Simulation summary

Task: estimate the PBEsol on r2SCAN geometries result for P on Ru's site in amorphous Ru50Ti50 (mean over sites) (remark: the same calculation in r2SCAN missed its lab check; a learned potential made the glass; sites were chosen for an easy hop of the host's atom).
Answer: relative activation energy for vacancy hopping vs Ru (barrier difference less binding) -0.31 eV

Q: What does PBEsol on r2SCAN geometries give for an Re atom occupying an Ru site in amorphous Ru72B28 (mean over sites) (remark: the same calculation in r2SCAN missed its lab check; a learned potential made the glass; sites were chosen for an easy hop of the host's atom)?
A: The relative activation energy for vacancy hopping vs Ru (barrier difference less binding) is 0.11 eV.

Task: estimate the RPBE on r2SCAN geometries result for Na on Ru's site in amorphous Ru80P20 (mean over sites) (remark: the same calculation in r2SCAN missed its lab check; a learned potential made the glass; only 1 site gave a value; sites were chosen for an easy hop of the host's atom).
Answer: relative activation energy for vacancy hopping vs Ru (barrier difference less binding) -1.81 eV